Q: What does r²SCAN give for hexagonal Ga<sub>3</sub>Pd<sub>2</sub>IrMg<sub>3</sub> (P-62m)?
A: The plasma frequency is 4.53 eV, the rms Fermi velocity is 6.48 ×10⁵ m/s, the resistivity times mean free path is 16.7 ×10⁻¹⁶ Ω m², the lowest plasma frequency is 4.46 eV, the highest plasma frequency is 4.56 eV and the resistivity times mean free path along best axis is 15.3 ×10⁻¹⁶ Ω m².

Q: What does r²SCAN give for tetragonal Ga<sub>3</sub>ZnPt<sub>4</sub>La<sub>2</sub> (P-4m2)?
A: The plasma frequency is 3.91 eV, the rms Fermi velocity is 3.74 ×10⁵ m/s, the resistivity times mean free path is 13.5 ×10⁻¹⁶ Ω m², the lowest plasma frequency is 2.76 eV, the highest plasma frequency is 4.37 eV and the resistivity times mean free path along best axis is 10.8 ×10⁻¹⁶ Ω m².

Q: What does r²SCAN give for Ni15GaSi4 (P4/mmm)?
A: The plasma frequency is 1.91 eV, the rms Fermi velocity is 1.66 ×10⁵ m/s, the resistivity times mean free path is 27.2 ×10⁻¹⁶ Ω m², the lowest plasma frequency is 1.74 eV, the highest plasma frequency is 1.99 eV and the resistivity times mean free path along best axis is 23.7 ×10⁻¹⁶ Ω m².

Task: estimate the r²SCAN result for Ni5RuRh6 (Cmmm).
Answer: plasma frequency 4.85 eV, rms Fermi velocity 3.39 ×10⁵ m/s, resistivity times mean free path 7.72 ×10⁻¹⁶ Ω m², lowest plasma frequency 4.54 eV, highest plasma frequency 5.09 eV and resistivity times mean free path along best axis 7.17 ×10⁻¹⁶ Ω m²

Task: estimate the r²SCAN result for orthorhombic GaIn<sub>5</sub>Sr<sub>6</sub> (Cmmm).
Answer: plasma frequency 5.19 eV, rms Fermi velocity 8.10 ×10⁵ m/s, resistivity times mean free path 15.4 ×10⁻¹⁶ Ω m², lowest plasma frequency 4.85 eV, highest plasma frequency 5.36 eV and resistivity times mean free path along best axis 14.4 ×10⁻¹⁶ Ω m²

Q: What does r²SCAN give for ScCuAs2 (P4/nmm)?
A: The plasma frequency is 5.28 eV, the rms Fermi velocity is 9.53 ×10⁵ m/s, the resistivity times mean free path is 19.4 ×10⁻¹⁶ Ω m², the lowest plasma frequency is 1.62 eV, the highest plasma frequency is 6.37 eV and the resistivity times mean free path along best axis is 13.6 ×10⁻¹⁶ Ω m².

Task: estimate the r²SCAN result for tetragonal Y<sub>5</sub>Te (P4/mmm).
Answer: plasma frequency 1.85 eV, rms Fermi velocity 2.23 ×10⁵ m/s, resistivity times mean free path 33.5 ×10⁻¹⁶ Ω m², lowest plasma frequency 1.64 eV, highest plasma frequency 1.95 eV and resistivity times mean free path along best axis 30.7 ×10⁻¹⁶ Ω m²

Task: estimate the r²SCAN result for orthorhombic PtNiMnNb (Pmmm).
Answer: plasma frequency 3.90 eV, rms Fermi velocity 5.21 ×10⁵ m/s, resistivity times mean free path 19.0 ×10⁻¹⁶ Ω m², lowest plasma frequency 3.43 eV, highest plasma frequency 4.26 eV and resistivity times mean free path along best axis 17.1 ×10⁻¹⁶ Ω m²